DFT results

Cu at the Σ3 symmetric tilt boundary with (112) boundary plane and [1-10] tilt axis in fcc Rh, substitutional at the most compressed Rh site, one solute per 0.71 nm² by DFT (r2SCAN) (remark: this method missed its lab check) -> segregation energy from substitutional solution in bulk rhodium (negative when the solute is bound) -0.02 eV
P at the Rh/TiN coincidence phase boundary with (111) planes facing each other and N-terminated TiN, substituting on the most open Rh site, one solute atom per 1.00 nm², matched at 16:13 surface cells, rotated by 13.9°, TiN strained by -0.4% and -0.4% by DFT (r2SCAN) (remark: not checked against measurements; an idealized interface, with no sites tried inside the TiN) -> segregation energy from substitutional solution in bulk rhodium (negative when the solute is bound) -0.18 eV
F at the Rh(111)/bilayer graphene coincidence interface, 1 solute atom/0.81 nm², supercell matching 13:16 surface cells, rotation θ = 13.9°, ε(graphene) = -1.6%, -1.6% by RPBE+D4 (remark: not checked against measurements; an idealized interface, with no sites tried inside the graphene) -> minimum segregation energy over all sites, relative to a substitutional site in bulk Rh (negative if bound) -3.46 eV
Mn at the Rh(111)/β-Si3N4(0001) coincidence interface, substituting on the most open Rh site, one solute atom per 1.56 nm², matched at 25:3 surface cells, rotated by 30°, Si3N4 strained by 2% and 2% by DFT (r2SCAN) (remark: not checked against measurements; an idealized interface, with no sites tried inside the Si3N4) -> segregation energy from substitutional solution in bulk rhodium (negative when the solute is bound) -0.41 eV
interfacial Cl in the Rh(111)/SiO2(0001) coincidence interface (crystalline SiO2, α-quartz structure, O-terminated), area per solute 0.81 nm², supercell with 13:4 surface cells, rotation angle 13.9°, in-plane strains in SiO2 of -1.5% and -1.5% by RPBE (remark: not checked against measurements; an idealized interface, with no sites tried inside the SiO2; a lower, rearranged form isn't counted) -> minimum segregation energy over all sites, relative to a substitutional site in bulk Rh (negative if bound) -2.82 eV
Si at the coherent interface of Rh(111) with Ru(0001), one solute atom per 0.75 nm², matched at 1:1 surface cells, rotated by 0°, Ru strained by -0.6% and -0.6% by DFT (r2SCAN) (remark: not checked against measurements; an idealized interface, with no sites tried inside the Ru) -> minimum segregation energy over all sites, relative to a substitutional site in bulk Rh (negative if bound) 0.05 eV
interfacial F in the Rh(111)/N-TaN(0001) coincidence interface (N-terminated TaN, WC structure type), substituting for Rh 1.0 Å from the interface plane, one solute atom per 1.00 nm², matched at 16:13 surface cells, rotated by 13.9°, TaN strained by 1.5% and 1.5% by DFT (r2SCAN) (remark: not checked against measurements; an idealized interface, with no sites tried inside the TaN) -> segregation energy from substitutional solution in bulk rhodium (negative when the solute is bound) -1.43 eV
tantalum at the coincidence-lattice interface of rhodium (111) with the aluminum-terminated (0001) face of α-phase Al2O3, substituting on the most compressed Rh site, one solute atom per 0.75 nm², matched at 3:1 surface cells, rotated by 30°, Al2O3 strained by -2.2% and -2.2% by DFT (r2SCAN) (remark: not checked against measurements; an idealized interface, with no sites tried inside the Al2O3; the cell's two interfaces act on each other across the thin layer; the host has moments that may be an artifact) -> segregation energy from substitutional solution in bulk rhodium (negative when the solute is bound) 0.22 eV